Calculated properties

* RuGa on diamond(111): DFT (r2SCAN) interfacial energy per unit area (γ_int) 3.00 J m-2
* Fe2P-type Pd₂Si(11−21) with an Y(0001) overlayer: r²SCAN+rVV10 (remark: this method failed its lab check) work of separation W_sep 3.28 J m-2, work of adhesion Wad (at most 2γ_metal) 2.42 J m-2, wetting angle 0 °
* CuBr(110)/AgInS₂(110): r²SCAN+rVV10 with dielectric-dependent hybrid r²SCAN band edges (remark: this method missed its lab check) VBM of the film relative to the substrate 0.46 eV, CBM of the film relative to the substrate 1.38 eV
* ScAl₃(110) on AlInP₂(100) [zincblende (110)]: r²SCAN+rVV10 with HSE06 band edges (remark: this method failed a lab check: a barrier's change between two metals on one substrate) n-type barrier height 1.12 eV, p-type barrier height 1.06 eV
* NiSi₂/Si(110) interface, with segregated Er: r²SCAN with HSE06 band edges (remark: this method failed its lab check; 4f levels left out) n-type barrier height 0.25 eV, p-type barrier height 0.87 eV
* CuAlTe₂(001)/InP(100), coincidence cell 2: r²SCAN+rVV10 with dielectric-dependent hybrid r²SCAN band edges (remark: not checked against measurements) VBM of the film relative to the substrate 0.79 eV, CBM of the film relative to the substrate 1.49 eV
* WC(10-11) on Rb₂PtS₂(011): r²SCAN+rVV10 with HSE06 band edges (remark: this method failed a lab check: a barrier's change between two metals on one substrate) n-type barrier height 0.60 eV, p-type barrier height 1.81 eV
* Ti₂AlC(0001)/MgRh₂O₄(111): r²SCAN+rVV10 minimum interfacial distance 1.95 Å, interface dipole potential step ΔV 2.65 eV
* I-42d AgAlS2(101) on P43212 ZnP2(001): r²SCAN+rVV10 with HSE06 band edges VBM of the film relative to the substrate -0.48 eV, CBM of the film relative to the substrate 0.59 eV
* F-43m AlAs(111)A on P-6m2 InSe(0001): r²SCAN+rVV10 work of separation W_sep 0.42 J m-2, minimum interfacial distance 2.83 Å, interface dipole potential step ΔV 0.33 eV
* TbHg(100)/Ta₃N₅(110): r²SCAN+rVV10 minimum interfacial distance 2.23 Å, interface dipole potential step ΔV -0.81 eV
* Sn-ended 211 MAX-type Ti₂SnC(0001) with an Ir(111) overlayer: r²SCAN+rVV10 film–substrate separation 2.30 Å
* Zr3Ir on AlP(001): DFT (r2SCAN) interfacial energy per unit area (γ_int) -0.11 J m-2
* ZrSe₂/MoSeTe heterobilayer: HSE06 with r²SCAN's spin-orbit shift (remark: unreliable, as it has next to no gap) computed energy gap of the bottom layer 1.592 eV, computed energy gap of the top layer 1.075 eV
* MoO₃(100)/c-BN(110): r²SCAN+rVV10 work of separation W_sep 0.53 J m-2, minimum interfacial distance 1.56 Å, interface dipole potential step ΔV -0.22 eV
* ZrO₂/Mo₃Pb interface: r²SCAN with HSE06 band edges (remark: a learned potential made the glass; doubtful) p-type barrier height 3.687 eV
* MoTeS/CdI₂ heterobilayer: r²SCAN+rVV10 with HSE06 band edges (remark: this method failed a lab check: barrier for holes) VBM of the bottom layer relative to the top layer -0.452 eV
* AlInAs₂(100) [zincblende (110)]/CuAlTe₂(110): r²SCAN+rVV10 (remark: not checked against measurements) VBM of the film relative to the substrate -0.44 eV, CBM of the film relative to the substrate -0.87 eV
* WB₂/Ge(111) interface: DFT (r2SCAN) interfacial energy per unit area (γ_int) 1.56 J m-2
* Ta₃Sn/O-terminated diamond(110) interface: r²SCAN with HSE06 band edges (remark: this method failed its lab check) n-type barrier height 3.57 eV, p-type barrier height 1.72 eV
* HfO₂/crystalline Al₃V interface, interfacial oxygen 4.5 nm⁻²: r²SCAN with HSE06 band edges (remark: a learned potential made the glass; doubtful) p-type barrier height 4.417 eV
* Pt₃Sn/Ge(110) interface: DFT (r2SCAN) interfacial energy per unit area (γ_int) -0.01 J m-2
* Hf₃Te₂(001)/ZrSi₂(010): r²SCAN+rVV10 work of separation W_sep 1.84 J m-2, minimum interfacial distance 2.95 Å, ΔΦ (film relative to the substrate) 0.79 eV
* AlAs/Ge on Ge(110): HSE06 + SOC VBM of the first layer relative to the second layer -1.257 eV, computed energy gap of the first layer 1.967 eV, computed energy gap of the second layer 0.716 eV; vs measured: the interface of Ge with AlAs: valence band offset = 0.95 eV (in size, amorphous Ge deposited on AlAs(110), photoemission)